Formula; Symmetry; Case; Functional; Remark; Result
low-density a-InGaZnO₄ (ρ = 5.53 g/cm³); -; "O atom (bonded to 1 In and 2 Ga; 3.68 Å from the defect) at interstitial H (charge -1; as H on metal; nearest metals Ga at 1.5 Å, Ga at 2.5 Å, Zn at 2.8 Å, Ga at 3.3 Å and Ga at 3.4 Å)"; LAK on r2SCAN geometries; "such values missed their lab check; a learned potential made the glass; usually not the lowest form at this charge; includes a lasting rearrangement of the glass"; quadrupole coupling C_Q of ¹⁷O 4.96 MHz
gaseous WH2Cl3; -; name: trichlorodihydridotungsten; ωB97X-D3(BJ); a structure keeps a stray imaginary mode; "lowest Hirshfeld spin population on one Cl atom 0.04; highest Hirshfeld spin population on one Cl atom 0.10"
thiophene adsorbed on bare Ru(0001); -; coverage 0.99 per nm², intact; rev-vdW-DF2; "the same calculation in r2SCAN+rVV10 missed its lab check; at best metastable, as a reacted form is lower in r2SCAN+rVV10"; adsorption energy (negative if bound) -2.68 eV
third transition state in the aqueous cleavage of the Si-O bond of Si(NHSiH3)(OSiH3)(OH)-OSiH3 (a cluster model of silicon oxynitride) by acid hydrolysis with H3O⁺; -; "3 further explicit waters, etchant at 1 mol/L, associative path; at this point: H transfer"; B3LYP-D4/C-PCM; -; "Si-O distance (bond to the leaving group) 1.834 Å; magnitude of the imaginary frequency 582 cm-1"
bare α-Al2O3(0001); -; "Al atom (in CH3Al; bonded to C, and to 3 O of the surface) of reacted AlHMe2 (split into CH3Al (on O), H (on Al) and CH3 (on Al)), coverage 0.73 per nm²"; r2SCAN ΔSCF on r2SCAN+rVV10 geometries; "not checked against measurements; other products may be lower"; "core-level Al 2p3/2 binding-energy shift (relative to Al bonded to H and 2 C in gaseous AlHMe2) -0.93 eV; initial-state part of the Al 2p3/2 shift (relative to Al bonded to H and 2 C in gaseous AlHMe2) 0.21 eV; final-state (screening) part of the Al 2p3/2 shift (relative to Al bonded to H and 2 C in gaseous AlHMe2) -1.14 eV"
monoclinic hafnia; #14; W_Hf, μ_tot(q = -2) = 2 μB, μ_tot(q = -3) = 1 μB, q = -2 in a metastable atomic configuration; DFT (r2SCAN); "one charge is never the lowest (negative U); the same atoms are lower as another defect; this method missed its lab check"; "transition level above valence band (-2/-3) 4.34 eV; transition level below conduction band (-2/-3) 0.25 eV"
an antiparallel bilayer of PtSe2 on GaSe in AbbA AcB stacking; -; sites lettered from the bottom, anions in capitals, strained to a common lattice; rev-vdW-DF2; "not checked against measurements; sensitive to the choice of valence shells"; "energy relative to AbbA BaC stacking 74.81 meV per unit cell; interlayer spacing between the facing atomic planes 3.773 Å"
gas-phase dissociative ionization e⁻ + SiH3Me → SiH2Me⁺ + H + 2 e⁻; -; -; ωB97M-V//ωB97X-D3(BJ); not checked against measurements; thermochemical threshold energy at 0 K 11.17 eV
O vacancy with added N near the amorphous Al₂O₃/amorphous InGaZnO₄ interface; -; z = 1.2 Å into amorphous Al₂O₃, with z = 0 at interface 1; hybrid DFT (HSE06); one site in one model; "net spin moment (charge state +3) 2 μB; length of the N atom's shortest bond, to O (charge state +3) 1.218 Å; intrinsic atomic orbital (IAO) charge of the N atom (charge state +3) -0.11 e; largest Hirshfeld spin of one atom, on N (charge state +3) 0.96 μB"
a 4-atom Mn cluster on graphene; -; unreacted with the surface; r2SCAN+rVV10; this method missed its lab check; energy of the heaped or upright form less the flat-lying form -0.46 eV
amorphous mixed oxide of indium, gallium and zinc in the atomic proportions 10:1:1; -; "O atom (bonded to 3 In and 1 Zn; 3.50 Å from the defect) at interstitial H (charge -1; as a hydroxyl; nearest metals In at 2.6 Å, In at 2.6 Å, In at 2.6 Å, In at 2.7 Å and In at 3.4 Å)"; DFT (r2SCAN); "not checked against measurements; a learned potential made the glass; it may ionize in a larger cell; metals trap two of the electrons, and in HSE06 such forms are almost never as stable as charge +1; without the cell's charged background, about 0.2 eV higher per unit of positive charge; with the core hole its sign may differ"; "initial-state O 1s binding-energy shift (relative to its element's mean in the defect-free film) -0.17 eV; initial-state O 1s binding-energy shift (relative to the same atom without the defect) -0.04 eV"
gas-phase reaction WH2Cp2 → WHCp2 + H; -; -; a collision-limit estimate on PBE0-D3(BJ) with Lindemann falloff; not checked against measurements; log10 of an upper bound on the rate constant in s⁻¹ (300 °C, in 100 Pa of N2) -10.1
isolated neutral Se–Rh atom pair; -; energies in the center-of-mass system, collision at zero impact parameter, lowest state found; scalar-relativistic r2SCAN; not checked against measurements; "distance of closest approach (at 1000 eV) 0.636 Å; distance of closest approach (at 3000 eV) 0.4592 Å"
model SiOCH: methylated a-SiO₂, 2.8 Si-CH₃ nm⁻², 1.4 OH nm⁻²; -; "reaction CoCp(CO)2 → Co(C5H5)(CO)* + CO (CoCp(CO)2 = dicarbonyl(cyclopentadienyl)cobalt) at a full inhibitor layer of bis(dimethylamino)dimethylsilane (bound by SiMe2(NMe2)2 + H* → SiC4H12N* + C2H7N; 0.7 per nm²), in-plane cell area 1.45 nm²"; HSE06-D3(BJ)//r2SCAN+rVV10; "not checked against measurements; one patch of a glass that a learned potential made; the slab may have a lower form"; "reaction energy (from the separated reactants to the adsorbed products) 1.45 eV; reaction energy (from the separated reactants to the separated products) 1.59 eV"
CsCl-type NiAl(110) with an ordered adlayer of one O atom per primitive surface cell; -; primitive surface cell; LAK + Boltzmann transport; "the same calculation in r2SCAN missed its lab check on pure metals; the layer's order was imposed; the layer has no moiré or disorder to scatter from"; "diffuseness 1 - p of electron scattering (share of drift momentum lost, 0 if specular) 0.852; added resistivity times thickness per surface of a thick film (averaged over current directions) 11.85 μΩ cm nm; added resistivity times thickness per surface of a thick film (current along [001]) 6.41 μΩ cm nm; added resistivity times thickness per surface of a thick film (current along [1-10]) 17.32 μΩ cm nm"
unsaturated bond on a Ge atom bonded to three O atoms, close to the interface of GeO₂ on Ge(001); -; 3.7 Å into the amorphous GeO2 from interface 2, total charge 0, reaction: Ge• + NH3 → Ge-NH2 + H; DFT (r2SCAN); "one path at one site in one model; the bonds that change differ from those named; an end point may not be fully relaxed; the end is hardly a minimum; the products have a lower arrangement; not checked against measurements"; energy of the final state relative to the neutral dangling bond alone and NH3 in the gas 1.18 eV
the aqueous equilibrium [Cu(H2O)4]⁺ + C5H5N ⇌ [Cu(C5H5N)(H2O)2]⁺ + 2 H2O; -; ligand, in any protonation state: pyridine; PBE0-D3(BJ)/SMD//B3LYP-D4 with no outer waters; "the same calculation in ωB97M-V/SMD missed its lab check; the method's mean absolute error on like measurements is 8.8 log units"; log10 of the binding constant at 25 °C 6.7
Sr-doped tetragonal (P42/nmc) Hf₀.₅Zr₀.₅O₂ with Sr on 3.12% of cation sites and compensating vacancies on 1.56% of O sites; -; in-plane cell vectors of the polar phase's (111) plane scaled by +2% biaxial strain, own orientation of lowest energy, one special quasi-random Zr₁₆Hf₁₅SrO₆₃ cell; r2SCAN+rVV10; "not checked against measurements; the tetragonal cell is distorted, and is tetragonal only on average"; mean optical permittivity 4.84
an O vacancy near the interface of Al2O3 on Al0.25Ga0.75N(0001); -; 4.8 Å into the amorphous Al2O3 from interface 1, the Ga face, (0001), of Al0.25Ga0.75N against Al2O3, at a site bonded to 3 Al; hybrid DFT (HSE06); "one site in one model; shallow levels aren't counted; a nearby site is lower; a lower state of another sort isn't counted; a lower structure may be missing"; "stable charge with the Fermi level at the VBM of Al0.25Ga0.75N 2 e; stable charge with the Fermi level at the CBM of Al0.25Ga0.75N 0.00 e"
gas-phase dissociative ionization e⁻ + SiMe(vinyl) → Si(vinyl) + CH3⁺ + 2 e⁻; -; -; PBE0-D3(BJ)//ωB97X-D3(BJ); not checked against measurements; thermochemical threshold energy at 0 K 13.03 eV
cobalt; #194; (0001) cleavage with Zn replacing Co atoms at the fracture plane, 4.78 Zn atoms/nm² (1 per 4 primitive surface cells), charge-neutral supercell, cleaved between atomic layers 1.98 Å apart; DFT (PBEsol); -; traction (at a rigid opening of 2.2 Å) 5.66 GPa
Hf₀.₅Zr₀.₅O₂:La (Pca2₁, 6.25% cation-site substitution, 1.56% of O sites vacant for charge balance); -; in-plane cell vectors of the polar phase's (001) plane scaled by +1% biaxial strain, own orientation of lowest energy, one special quasi-random Hf₁₅Zr₁₅La₂O₆₃ cell; DFT (r2SCAN); not checked against measurements; "shortest edge of the pseudocubic cell 5.059 Å; middle edge of the pseudocubic cell 5.128 Å; longest edge of the pseudocubic cell 5.351 Å"
SiMe4 adsorbed on Si(100)-(2×1), with one OH and one H on each dimer, and every OH on the same side of the row; -; associative (non-dissociative) adsorption at 0.85 nm⁻²; ωB97M-V//r2SCAN+rVV10; not checked against measurements; adsorption energy (negative if bound) -0.43 eV
wurtzite ZnO; P63mc; Sn on Zn's site next to a vacancy of Zn, charge +2, spin 1, about Cs symmetry, nucleus: Zn with 4 O at 1.94 to 2.02 Å, 2.02 Å from the atom with the most spin, mean of 2 alike; hybrid DFT (HSE06); the isotropic part lacks core polarization; "isotropic ⁶⁷Zn hyperfine coupling a -8.64 MHz; axial ⁶⁷Zn hyperfine coupling b (A∥ = a + 2b) 1.03 MHz"
(CH₃)₃CNH on N-terminated ε-TaN(101̄1); -; -; r2SCAN+rVV10//rev-vdW-DF2; the same calculation in rev-vdW-DF2 missed its lab check; formation energy (against CH4(g), NH3(g) and H2(g)) 0.66 eV
bridged organosilica glass (SiCOH) with 25% CH₂ and 75% O bridges (simulated as Si₃₂C₁₆O₄₈H₃₂); -; reaction Si-O + HCl → Si-Cl + H-O of one molecule with one Si-O bond, attack at the Si of one SiO2C2 unit, 1.63 Å bond picked for low saddle-point energy, leaving O shared by 2 Si with a bridging angle of 134°; rev-vdW-DF2 on r2SCAN+rVV10 geometries; "the same calculation in r2SCAN+rVV10 missed its lab check on reaction energies; the glass is a bond-switching model; the attacked bond doesn't fully break"; reaction energy (from the free gas and the empty glass, negative if favourable) 0.65 eV
a shorted capacitor of polar (Pca21) Hf0.5Zr0.5O2 (001) between O-ended RuO2(100) electrodes; -; 8 cation planes thick, ordered alloy, rutile RuO2 strained to fit the film, abrupt single-domain model, polarization counted from cubic fluorite, at the interface that the polarization points toward; r2SCAN+rVV10; "not checked against measurements; the film became distorted at an interface; the film reconstructed here"; "areal density of contacts from the film's O to the electrode's Ru 7.6 per nm²; shortest length of contacts from the film's O to the electrode's Ru 1.85 Å; mean length of contacts from the film's O to the electrode's Ru 2.00 Å; areal density of contacts from the film's Hf to the electrode's O 5.0 per nm²; shortest length of contacts from the film's Hf to the electrode's O 2.03 Å; mean length of contacts from the film's Hf to the electrode's O 2.10 Å"
near-surface diffusion of Si deeper into Al/Sc-terminated Al₃Sc(111); -; Si coverage 1.1 × 10¹⁴ cm⁻², on-surface → subsurface (to 2.15 Å depth), lowest-energy site for each; BEEF-vdW + harmonic transition-state theory on rescaled rev-vdW-DF2 geometries and vibrations; "not checked against measurements; the saddle leads to a state with a displaced host atom"; "log10 of the rate constant in s⁻¹ (200 °C) 2.1; log10 of the rate constant in s⁻¹ (300 °C) 3.9; log10 of the rate constant in s⁻¹ (400 °C) 5.3"
amorphous Si3N4 with 4.3 F and 4.3 NH per nm²; -; "reaction HfCp(NMe2)3 → Hf(C5H5)(NMe2)2* + NMe2* (opening one of the surface's Si-N bonds; HfCp(NMe2)3 = (cyclopentadienyl)tris(dimethylamido)hafnium), 1.16 nm² cell"; optB88-vdW//r2SCAN+rVV10; "r2SCAN+rVV10 missed its lab check on barriers; a higher saddle may lie on the way; crowded by its periodic images; its edge-sharing tetrahedra may be unusually reactive; one patch of a glass that a learned potential made; the adsorbed molecule has a nearly broken bond; the saddle covers only part of the step; the slab has a lower form"; activation barrier (from the adsorbed state) 0.22 eV
dissociation of MoO₂(NH)Cl* into MoO₂Cl* and NH* on Mo/N-terminated β-Mo₂N(001); -; -; harmonic transition-state theory on optB88-vdW//rev-vdW-DF2; "the same calculation in rev-vdW-DF2 missed its lab check on barriers; the program warned about an electronic state"; "log10 of the forward rate constant in s⁻¹ (200 °C) 2.2; log10 of the forward rate constant in s⁻¹ (300 °C) 4.1; log10 of the forward rate constant in s⁻¹ (400 °C) 5.5"
4H-SiC; P63mc; interstitial C, net spin 2 μB at charge 0 and 1 μB at charge -1, in a metastable form at charge 0; hybrid DFT (HSE06); such values missed their lab check; "relaxation energy (charge 0, from the geometry of charge -1) 1.05 eV; Huang Rhys factor (charge 0, from the geometry of charge -1) 24; effective phonon energy (charge 0, along the 0/-1 configuration coordinate) 42 meV; relaxation energy (charge -1, from the geometry of charge 0) 0.82 eV; Huang Rhys factor (charge -1, from the geometry of charge 0) 14; effective phonon energy (charge -1, along the 0/-1 configuration coordinate) 55 meV"
amorphous mixed oxide of indium, gallium and zinc in the atomic proportions 1:1:2; -; "O atom (bonded to 1 In, 1 Ga and 1 Zn; 3.82 Å from the defect) at interstitial H (charge +1; as a hydroxyl; nearest metals Zn at 2.3 Å, Zn at 2.6 Å, Zn at 2.6 Å, In at 2.7 Å and In at 2.8 Å)"; HSE06 on r2SCAN geometries; "such values missed their lab check; a learned potential made the glass"; quadrupole coupling C_Q of ¹⁷O 5.92 MHz